PBE0-D3(BJ) predicts that gaseous SeH(NH2) has a Se-H distance (centre to ligand) of 1.480 Å, a Se-N distance (centre to ligand) of 1.843 Å, an intrinsic atomic orbital charge on the central Se of 0.15 e and a Bader charge on the central Se of 0.46 e.